Simulation summary

At the r²SCAN+rVV10 level, a C atom (in a molecule with no bond to the surface; bonded to H, C and N; 0.5 Å above the adsorbate-free surface's top heavy atom) of intact adsorbed imidazole on trimethylsilylated α-cristobalite SiO₂(101) (2.4 OSiMe3/nm², 2.4 OH/nm²) (adsorbed at an areal density of 0.61/nm²) (remark: one of several forms of this termination) shows a bond length C-H of 1.08 Å, a bond length C-C of 1.37 Å and a bond length C-N of 1.37 Å. According to r²SCAN+rVV10, a C atom (bonded to 2 H, C and P) of intact adsorbed BuPO3H2 on surface-hydroxylated anatase TiO₂(001) (4.7 OH_t/nm²) (adsorbed at an areal density of 0.78/nm²) (remark: the real surface's full reconstruction is left out) has a bond length C-H of 1.09 Å, a bond length C-C of 1.54 Å, a bond length C-P of 1.78 Å and a height above the adsorbate-free surface's top heavy atom of 2.8 Å. At the r²SCAN+rVV10 level, a C atom (in C5H7NiO2; bonded to H and 2 C) of the adsorbed product of the step Si-H* + Ni(acac)2 → Si-Ni(acac)* + Hacac on H-terminated Si(100)-(2×1) (one H per dimer atom) (adsorbed at an areal density of 0.85/nm²) (remark: the product may have lower forms) shows a bond length C-H of 1.08 Å, a shortest bond length C-C of 1.39 Å, a longest bond length C-C of 1.40 Å and a height above the adsorbate-free surface's top heavy atom of 3.6 Å. At the r²SCAN+rVV10 level, a C atom (in C4H10AlO; bonded to H, O and 2 C) of reacted AlMe2(OiPr) (split into C4H10AlO (on Hf and O) and CH3 (on Hf)) on bare monoclinic HfO2(001) (coverage 0.95 per nm²) (remark: the surface is metastable, as it has a lower form; other products may be lower) shows a bond length C-H of 1.09 Å, a bond length C-O of 1.49 Å, a shortest bond length C-C of 1.51 Å, a longest bond length C-C of 1.52 Å and a height above the adsorbate-free surface's top heavy atom of 2.0 Å. According to r²SCAN+rVV10, a C atom (in a molecule with no bond to the surface; bonded to 3 H and C) of intact adsorbed SiMe3(OEt) on hydroxylated α-Al2O3(0001), with 15.3 bridging OH per nm² (coverage 0.73 per nm²) has a bond length C-H of 1.09 Å, a bond length C-C of 1.52 Å and a height above the adsorbate-free surface's top heavy atom of 3.1 Å. According to r²SCAN+rVV10, a C atom (bonded to 3 H and Ga; C-Ga 1.98 Å) of intact adsorbed GaMe3 on AlN(101̄0) with coadsorbed NH₂ and H, one on each first-layer Al and N atom, respectively (adsorbed at an areal density of 1.08/nm²) has a bond length C-H of 1.09 Å and a height above the adsorbate-free surface's top heavy atom of 3.2 Å. At the r²SCAN+rVV10 level, a C atom (in C9H21O3Ti; bonded to H, O and 2 C; C-O 1.42 Å, C-C 1.52 Å) of the adsorbed product of the step Ti(OiPr)4 → Ti(OiPr)3* + OiPr* on bare wurtzite ZnO(101̄0) surface (adsorbed at an areal density of 0.75/nm²) (remark: the product may have lower forms) shows a bond length C-H of 1.10 Å and a height above the adsorbate-free surface's top heavy atom of 3.3 Å.